Calculated properties

Task: estimate the PET-OMat-S (machine-learned potential) result for Ti4Fe [I4/m].
Answer: C44 39.86 GPa, Poisson's ratio (Hill) 0.402, polycrystalline longitudinal elastic wave velocity v_l 5.455 km/s, transverse sound velocity v_t of the polycrystalline aggregate 2.213 km/s and Debye temperature from elastic wave velocities 299.4 K

Task: estimate the PBEsol result for CuAl₃As₂Se₂ [P4̄m2, tetragonal].
Answer: Debye temperature from elastic wave velocities 331.8 K

Task: estimate the HISS result for WZnAl₂ [I4̄m2, tetragonal].
Answer: lowest optical-branch frequency at the BZ center (negative for an imaginary mode) 148.2 cm⁻¹

Q: What does HSE06 give for BaAl₂S₂Se₂ [Cccm, orthorhombic]?
A: The calculated E_g is 4.31 eV.

Task: estimate the vdW-DF2 result for Mg₆ZrO₈ [Fm3̄m, cubic].
Answer: electron band mass 0.37 m0

Task: estimate the SevenNet-l3i5 (machine-learned potential) result for barium monoferrite (BaFe₂S₄).
Answer: formation energy per atom -0.90 eV/atom

Q: What does rVV10 give for V₃PtS₃Se₅ [P3m1, trigonal] (keeping the Sn₃PtS₃Se₅ lattice)?
A: The net magnetization is 0.30 Bohr magnetons per atom.

Task: estimate the PET-OMat-S (machine-learned potential) result for LaNi₃Cu₂ [P6/mmm, hexagonal] (biaxially strained by +2.4% in the (0001) plane, cell otherwise fixed).
Answer: energy difference ΔE with respect to the unstrained lattice 13.65 meV atom⁻¹ and half-trace of the in-plane stress tensor (compression negative) 5.851 GPa

Q: What does HISS give for Ba2YAuO6 [Fm-3m]?
A: The calculated E_g is 4.25 eV.

Q: What does LMBJ give for LiYTe₂ [R3̄m, rhombohedral]?
A: The calculated E_g is 1.22 eV.

Q: What does r2SCAN give for Na₂HgSe₂ [I4/mmm, tetragonal] ((001) in-plane biaxial strain of +1.6%) (remark: without LO-TO splitting)?
A: The highest phonon wavenumber at q = 0 (without LO–TO splitting) is 257 cm⁻¹.

Task: estimate the HSE06 result for Zn₃GeN [Pm3̄m, cubic].
Answer: calculated E_g 0.00 eV

Task: estimate the HSE06 result for Bi₂TlO₄F [C2/m, monoclinic].
Answer: calculated direct gap E_g,dir 2.728 eV

Task: estimate the r2SCAN result for Nb₃B₄ [Immm, orthorhombic].
Answer: lowest optical-branch frequency at the BZ center (negative for an imaginary mode) 197.3 cm⁻¹

Q: What does PBEsol give for Sn4SSe3 [R-3m] (-1.2% uniaxial strain along [1-100]) (remark: without LO-TO splitting)?
A: The highest phonon wavenumber at q = 0 (without LO–TO splitting) is 203 cm⁻¹.

Task: estimate the AM05 result for Cs2Rb2K3NaS4 [Fmm2].
Answer: formation energy per atom -0.96 eV/atom